First-principles data

With hybrid DFT (HSE06), we obtain for Bi2CoFeO6 (R3) a largest atomic moment of 3.93 μB, a magnetisation of 0.00 T and a lead of parallel spins over the best other order of -10 meV per magnetic atom.